When gaseous MeCpH (name: 1-methylcyclopentadiene) is calculated with r²SCAN-D4//ωB97X-D3(BJ) (remark: this method's mean absolute error is over its lab check's limit), the VIE is 7.91 eV.
When CH2CCH adsorbate on TaSi2(10-12), Si-terminated is calculated with rev-vdW-DF2 (remark: the surface itself rearranges), the net charge of the adsorbed species by Bader analysis is -1.98 e, the adsorbate-induced work function change, one adsorbate per 1.53 nm² is -0.27 eV and the highest unscaled harmonic adsorbate frequency ω_max is 2948 cm⁻¹.
When the aqueous acid–base equilibrium NH3OH⁺ ⇌ H⁺ + NH2OH (ligand, in any protonation state: hydroxylamine) is calculated with DLPNO-CCSD(T)/CBS//B3LYP-D4 plus ωB97M-V/SMD solvation with no outer waters and a literature proton hydration energy (remark: the same calculation in ωB97M-V/SMD missed its lab check; the method's mean absolute error on like measurements is 3.2 log units), the pKa value at 25 °C is 1.6.
When single Ta atom on freestanding pristine monolayer 1T-HfS2 is calculated with HSE06+rVV10 on r²SCAN+rVV10 geometries (remark: the same calculation in r2SCAN+rVV10 missed its lab check; may not be converged), the E_sheet + E_free atom − E_sheet+atom at the most stable site is 5.09 eV and the ETS − E_free atom for penetration through the sheet is -2.24 eV.
When the dissociation of adsorbed CH2OH into adsorbed CH2 and OH on Ni/Si-terminated NiSi(010) (lattice parameters b < a < c) is calculated with optB88-vdW//rev-vdW-DF2 (remark: not checked against measurements), the reaction energy E_rxn, non-interacting separate adsorbates is -1.37 eV.
When the gas-phase reaction RuCpMe(CO)2 → RuCp(CO)2 + Me is calculated with r²SCAN-D4//PBE0-D3(BJ) (remark: not checked against measurements), the bond dissociation enthalpy (BDE) at 298 K is 216.2 kJ/mol.
When an isolated pair of neutral C and In atoms (lowest electronic state found, relative to the separate atoms) is calculated with scalar-relativistic r²SCAN (remark: not checked against measurements), the interatomic potential energy U(r) at r = 1.6 Å is 1.041 eV, the interatomic potential energy U(r) at r = 1.8 Å is -1.757 eV and the interatomic potential energy U(r) at r = 2 Å is -2.853 eV.
When a rearranged form of bare C54-TiSi2(001), after adsorbing 11.5 H per nm² (A = 1.57 nm² per surface cell) is calculated with r²SCAN+rVV10 (remark: a rebuilt layer, which a real surface needn't reach; from a provisional projection), the mean H-Ti ICOHP (added H bonded to 1 Si and 1 Ti) is -1.42 eV, the mean H-Ti bond order ICOBI (added H bonded to 1 Si and 1 Ti) is 0.24, the mean H-Si ICOHP (added H bonded to 1 Si and 1 Ti) is -4.32 eV and the mean H-Si bond order ICOBI (added H bonded to 1 Si and 1 Ti) is 0.56.
When nitrogen incorporated in place of oxygen in an amorphous In-Ga-O network (In-to-Ga ratio of 2 to 1) (O site, first coordination shell in the undefected structure: 2 Ga (1.85, 1.87 Å) + 1 In (2.30 Å)) is calculated with DFT-r2SCAN (remark: a learned potential made the glass; not checked against measurements, and a related check on crystals missed; a single hole may be bound too weakly; one site in one model; may include the glass's own relaxation), the effective electron–electron correlation energy U is 0.40 eV.
When Sn on Hf's site in monoclinic HfO2 [P21/c] (charge -1, spin 1/2, about C1 symmetry, nucleus: O with 2 Hf at 2.02 to 2.10 Å and 1 Sn at 2.09 Å, 2.09 Å from the atom with the most spin) is calculated with PBEsol on HSE06 geometries (remark: this charge is never the stable one), the ¹⁷O isotropic hyperfine coupling constant is -67.2 MHz, the anisotropic part b of the ¹⁷O hyperfine interaction (A∥ = a_iso + 2b) is -9.38 MHz, the ¹⁷O quadrupole coupling constant is -2.66 MHz and the spin density integrated over the atom's Voronoi cell is 0.067 electrons.
When a Ga atom (bonded to 4 O; 3.02 Å from the defect) at an O vacancy (charge 0; the missing O was bonded to 1 Ga and 2 Zn; nearest metals Zn at 1.3 Å, Ga at 1.8 Å, Zn at 2.8 Å, Ga at 3.0 Å and Zn at 3.1 Å) in a-Ga-Zn-O (cation ratio Ga:Zn = 2:1) is calculated with HSE06 on r²SCAN geometries (remark: such values missed their lab check; a learned potential made the glass; includes a lasting rearrangement of the glass), the ⁷¹Ga quadrupole coupling constant (C_Q) is 20.7 MHz.
We ran DFT-r2SCAN on substitutional Ir on the Ru site in amorphous Ru50Ti50 (averaged over the different sites) (remark: not checked against measurements; a learned potential made the glass) and found that its E_sub (vs. bulk Ir and bulk Ru) is -0.69 eV.
When the gas-phase oxidative addition of NH3 to Rh(CH2CHCH2)(CO)2 to form RhH(CH2CHCH2)(NH2)(CO)2 is calculated with ωB97X-D3(BJ), the atomic charge of Rh in the first reactant from Hirshfeld population analysis is 0.16 e, the r(N-H) for the reacting bond of reactant 2 is 1.01 Å, the MBO(N–H) for the reacting bond in the second reactant is 1.00 and the Hirshfeld charge at the N center of the second reactant is -0.33 e.
When a Si atom (in ClSi; bonded to Cl, and to 3 O of the surface) of the adsorbed product of the step O-H* + (O)2SiCl2* → (O)3SiCl* + HCl (earlier: SiCl4 binds at O-H and loses Cl as HCl, then the grafted group loses Cl as HCl to another O-H) on amorphous SiO2 with 4.1 OH per nm² (coverage 0.69 per nm²) is calculated with r²SCAN ΔSCF on r²SCAN+rVV10 geometries (remark: its lab check passed, but had no case like this; one small patch, and a learned potential made the glass; the surface is metastable, as it has a lower form; the product may have lower forms), the Si 2p3/2 core-level binding energy (CLBE, from the surface's pre-adsorption vacuum level, aligned to one measured peak) is 109.19 eV, the Si 2p3/2 BE shift from the substrate signal is 0.33 eV, the Si 2p3/2 CLS in the initial-state approximation, relative to the substrate peak is 0.35 eV and the Si 2p3/2 XPS shift due to final-state effects, measured from the substrate's own peak is -0.02 eV.
We ran r²SCAN+rVV10 on a short-circuited metal-ferroelectric-metal stack of orthorhombic Pca2_1 ZrO2(001) with SrO-terminated SrVO3(001) on both sides (8 cation planes thick, cubic perovskite SrVO3 strained to fit the film, abrupt single-domain model, polarization counted from cubic fluorite) (remark: not checked against measurements) and found that its min. principal electrode strain for lattice matching to the film (tensile > 0) is -6.3 % and its higher principal epitaxial strain of the electrode on the film (tensile positive) is -2.5 %.
When substitutional indium on the silicon site (InSi) in 4H-SiC [P63mc] (4H polytype, Si(h) site, q = -1, no phonon-carrier scattering, defect concentration 1×10²⁰ cm⁻³) is calculated with r²SCAN + T-matrix and Boltzmann transport (remark: this method missed its lab check on dopants that give free carriers; the defect's scattering is probably a little low), the average phonon-defect scattering rate at 2 THz is 1.2 ns⁻¹, the average phonon-defect scattering rate at 3 THz is 13 ns⁻¹, the average phonon-defect scattering rate at 4 THz is 280 ns⁻¹, the average phonon-defect scattering rate at 6 THz is 120 ns⁻¹, the average phonon-defect scattering rate at 8 THz is 66 ns⁻¹ and the average phonon-defect scattering rate at 12 THz is 74 ns⁻¹.
When thermal ALD of CoSi2 on Si-terminated CoSi2(111) from Co(CO)3(NO), then SiH4, then H2 (doses: 10 Pa for 2 s then 100 Pa for 10 s then 100 Pa for 10 s, with 5 s purges) is calculated with a mean-field microkinetic model on optB88-vdW//rev-vdW-DF2 (worse than guessing on published processes) (remark: this model missed its lab check; the model has no sink for the precursor's carbon, so any that stays limits growth; no growth of CoSi2, with solid Si3N4 favoured; that may be false, as this functional puts deposition too far uphill), the net growth per cycle (GPC) of Co at 100 °C is 0.00 atoms/nm², the net growth per cycle (GPC) of Si at 100 °C is 0.00 atoms/nm², the net growth per cycle (GPC) of Co at 200 °C is 0.00 atoms/nm² and the net growth per cycle (GPC) of Si at 200 °C is 0.00 atoms/nm².
We ran DFT-r2SCAN on tungsten silicide (WSi2) [I4/mmm] (C11b-type, [001] tensile loading, transverse and shear stresses relaxed) (remark: past the first instability in r2SCAN) and found that its ε_trans (⊥ load, ⊥ [100]) at ε_axial = +10% is -1.6 %, its ε_trans (⊥ load, ⊥ [100]) at ε_axial = +12.5% is -1.9 %, its ε_trans (⊥ load, ⊥ [100]) at ε_axial = +15% is -2.3 %, its ε_trans (⊥ load, ⊥ [100]) at ε_axial = +17.5% is -2.6 % and its ε_trans (⊥ load, ⊥ [100]) at ε_axial = +20% is -2.8 %.
We ran DFT-HSE06 on substitutional phosphorus on the zinc site (PZn) in zinc-blende ZnSe (atoms exchanged with reservoirs of the pure elements) (remark: not checked against measurements) and found that its E_form at the VBM (q = -1) is 6.18 eV.
We ran rev-vdW-DF2 on C2H5* dissociation into CH3* and CH2* on the Al/Ni-terminated NiAl(110) surface (remark: not checked against measurements) and found that its reaction energy E_rxn, non-interacting separate adsorbates is 0.75 eV.
We ran CCSD(T)//ωB97X-D3(BJ) on the homogeneous gas reaction in which SiBr4 and AlCl3 swap ligands to yield SiBr3Cl and AlBrCl2 (remark: not checked against measurements; its basis overbinds saddles with such heavy atoms, so the barrier is probably too low) and found that its singlet TS enthalpy relative to isolated reactants (T = 298 K) is 64.2 kJ/mol.
We ran scalar-relativistic PBE0 on an isolated Mg⁰–K⁰ atom pair (lowest state found, impact parameter b = 0, vs. Ecm) (remark: not checked against measurements) and found that its distance of closest approach at 1 eV is 2.593 Å, its distance of closest approach at 3 eV is 2.107 Å, its distance of closest approach at 10 eV is 1.592 Å, its distance of closest approach at 30 eV is 1.252 Å, its distance of closest approach at 100 eV is 0.903 Å and its distance of closest approach at 300 eV is 0.626 Å.
We ran rev-vdW-DF2 on AlH(CH3)2(ads) + TiCl4(ads) → AlH(CH3)2Cl(ads) + TiCl3(ads) on Al-terminated γ-TiAl(110) (remark: this method puts whole depositions too far uphill; a bond is so stretched that an adsorbate may be little more than its pieces) and found that its reaction energy E_rxn, non-interacting separate adsorbates is 0.35 eV.
When the gas-phase reaction HfCl4 + SiH3NHSiH3 → Hf(N(SiH3)2)Cl3 + HCl (second reactant: a molecular model of an imide bridge; surface modeled: silicon nitride) is calculated with transition-state theory with Eckart tunneling on PW6B95-D3(BJ)//ωB97X-D3(BJ) (remark: not checked against measurements; another of the model's groups binds in the highest saddle, which may lie too low), the log10(k∞/cm³ molecule⁻¹ s⁻¹) at 100 °C is -23.7, the log10(k∞/cm³ molecule⁻¹ s⁻¹) at 200 °C is -21.9, the log10(k∞/cm³ molecule⁻¹ s⁻¹) at 300 °C is -20.6 and the log10(k∞/cm³ molecule⁻¹ s⁻¹) at 400 °C is -19.7.